Calculated properties

Q: What does PBE0-D3(BJ)//ωB97X-D3(BJ) give for gaseous CrMe2 (name: dimethylchromium) (remark: not checked against measurements)?
A: The vertical ionization energy is 7.89 eV, the adiabatic ionization energy (the cation is rearranged) is 6.30 eV, the vertical electron affinity is 0.24 eV, the adiabatic electron affinity is 0.89 eV and the anion vertical detachment energy is 1.58 eV.